Calculated properties

Compound	Symmetry	System	Theory	Remark	Result
ScSbSe	No. 129	+4.5% strain along [001], no Poisson relaxation	hybrid DFT (HSE06)	-	lowest zone-centre optic mode frequency (negative when imaginary) 47.27 cm⁻¹
In4N2PSb	P3m1	-	DFT (r2SCAN)	-	lowest zone-centre optic mode frequency (negative when imaginary) 27.15 cm⁻¹
In3Ga2Al2As7	R3m	-	DFT-PBEsol	-	lowest zone-centre optic mode frequency (negative when imaginary) 28.61 cm⁻¹
TiCuPtAl	F-43m	-	PET-OMat-S (machine-learned potential)	-	lowest zone-centre optic mode frequency (negative when imaginary) 88.92 cm⁻¹
Rb2PdF5	P4/mmm	-	DFT (r2SCAN)	-	lowest zone-centre optic mode frequency (negative when imaginary) 57.46 cm⁻¹
L12 TiIr₃	-	external pressure of 5 GPa	vdW-DF2	-	lowest zone-centre optic mode frequency (negative when imaginary) 107.4 cm⁻¹
delafossite CuGaO2	R-3m	-0.5% biaxial strain in the (10-10) plane	DFT-PBEsol	-	lowest zone-centre optic mode frequency (negative when imaginary) 130.2 cm⁻¹
Sc₄SbTe₄	No. 12	-	DFT-PBEsol	-	lowest zone-centre optic mode frequency (negative when imaginary) 60.47 cm⁻¹
B11 TiCu	-	(110)-plane biaxial strain: -1.5%	hybrid DFT (HSE06)	-	lowest zone-centre optic mode frequency (negative when imaginary) 179.9 cm⁻¹
Sn₅S₂Se₂Te	No. 160	+2.4% (101̄0) biaxial strain, out-of-plane dimension fixed	DFT-PBEsol	-	lowest zone-centre optic mode frequency (negative when imaginary) -56.68 cm⁻¹
RhNiIn₂	No. 225	-	DFT-PBEsol	-	lowest zone-centre optic mode frequency (negative when imaginary) 110.3 cm⁻¹
HfPdAgAl	F-43m	at 20 GPa	hybrid DFT (HSE06)	-	lowest zone-centre optic mode frequency (negative when imaginary) 132.2 cm⁻¹
Hg₂GeSiAs₄	No. 82	uniaxial [001] strain of -2%	SOGGA	-	lowest zone-centre optic mode frequency (negative when imaginary) 20.35 cm⁻¹
Y₅Ge	No. 12	-	PET-OMat-S (machine-learned potential)	doubtful	lowest zone-centre optic mode frequency (negative when imaginary) 36.96 cm⁻¹
HfSe₃	No. 11	uniaxial [010] strain of +1.5%	r²SCAN+D3(BJ)	-	lowest zone-centre optic mode frequency (negative when imaginary) 48.36 cm⁻¹
CF₅NS₂	No. 2	-	rVV10	-	lowest zone-centre optic mode frequency (negative when imaginary) 35.22 cm⁻¹
Na₂Li₂CaP₂	No. 166	-	DFT-PBEsol	-	lowest zone-centre optic mode frequency (negative when imaginary) 130.7 cm⁻¹
InHf4N4	I4/m	-	DFT (r2SCAN)	-	lowest zone-centre optic mode frequency (negative when imaginary) 34.52 cm⁻¹
AuRhTe₂	No. 166	-	DFT (r2SCAN)	-	lowest zone-centre optic mode frequency (negative when imaginary) 53.88 cm⁻¹
TaRuAl	No. 189	-	DFT-PBEsol	-	lowest zone-centre optic mode frequency (negative when imaginary) 104.3 cm⁻¹; ρph(300 K) in the ab plane 101.7 uOhm cm; c-axis electron-phonon resistivity at 300 K 131.8 uOhm cm; λe-ph 0.783; 300 K electron mean free path 3.619 nm
Na₂CaGeCl₆	No. 146	external pressure of 2 GPa	DFT (r2SCAN)	-	lowest zone-centre optic mode frequency (negative when imaginary) 79.43 cm⁻¹; one-third of the trace of the high-frequency dielectric tensor 3.203; long-wavelength refractive index n∞ averaged over polarisation directions 1.790; birefringence (ne − no) 0.003
V₂AlC MAX phase	-	(112̄0)-plane biaxial strain: -1%	DFT (r2SCAN)	-	lowest zone-centre optic mode frequency (negative when imaginary) 115.1 cm⁻¹
Sr2ThLi2S5	C2/m	-	DFT-PBEsol	-	lowest zone-centre optic mode frequency (negative when imaginary) 68.98 cm⁻¹; one-third of the trace of the high-frequency dielectric tensor 5.558; long-wavelength refractive index n∞ averaged over polarisation directions 2.357
Sr3Ga3Ge2SbO14	P321	+1.5% biaxial strain in the (0001) plane	DFT (r2SCAN)	-	lowest zone-centre optic mode frequency (negative when imaginary) 45.33 cm⁻¹; one-third of the trace of the high-frequency dielectric tensor 3.235; long-wavelength refractive index n∞ averaged over polarisation directions 1.799; birefringence (ne − no) 0.012
Li₄OBr₂	No. 139	uniaxial [110] strain of +0.75%	hybrid DFT (HSE06)	-	lowest zone-centre optic mode frequency (negative when imaginary) 84.21 cm⁻¹
Rb₂CdF₂Cl₂	No. 139	external pressure of 1.5 GPa	hybrid DFT (HSE06)	-	lowest zone-centre optic mode frequency (negative when imaginary) 54.81 cm⁻¹
CdZn3SeTe3	R3m	at 4 GPa	DFT (r2SCAN)	-	lowest zone-centre optic mode frequency (negative when imaginary) 26.64 cm⁻¹; one-third of the trace of the high-frequency dielectric tensor 7.421; long-wavelength refractive index n∞ averaged over polarisation directions 2.724
Ni₂Al	No. 36	-	EAM (force field)	doubtful: it relaxed to a cell whose proportions differ from the given one's by over 8%	lowest zone-centre optic mode frequency (negative when imaginary) 51.94 cm⁻¹
Zr₃S₂Se₂Te₂	No. 156	-	rVV10	-	lowest zone-centre optic mode frequency (negative when imaginary) 19.02 cm⁻¹
CuCd₂GaSe₄	No. 82	-	SevenNet-l3i5 (machine-learned potential)	-	lowest zone-centre optic mode frequency (negative when imaginary) 48.37 cm⁻¹
Ti2AgB2	Cmmm	-	DFT-PBEsol	-	lowest zone-centre optic mode frequency (negative when imaginary) 153.6 cm⁻¹
GdIr2Ga2	I4/mmm	-1% uniaxial strain along [001]	DFT (r2SCAN)	-	lowest zone-centre optic mode frequency (negative when imaginary) 82.42 cm⁻¹